DFT results

## ZrPtAl (P-62c, #190), structure optimized with r2SCAN
r²SCAN + spin-orbit coupling + Boltzmann transport with a constant mean free path results
remark: the same calculation in r2SCAN missed its lab check; so anisotropic that a polycrystal's value can lie far from the mean
295 K ordinary Hall coeff. (low field, B along a, − for electrons, + for holes): 1.99 ×10⁻¹⁰ m³/C
low-field ordinary RH (295 K, H ∥ c): 17.5 ×10⁻¹⁰ m³/C
ordinary RH at 295 K (low-field limit, directional average, negative if electron-like): 7.18 ×10⁻¹⁰ m³/C

## wurtzite AlN alloyed with B at 16.7% of the cation sites, (0001) film, equibiaxial strain -2%, one SQS realization, cell contents Al40B8N48
PBEsol results
remark: not checked against measurements; linear only in small strains
c-axis longitudinal acoustic velocity with piezoelectric stiffening: 11.03 km/s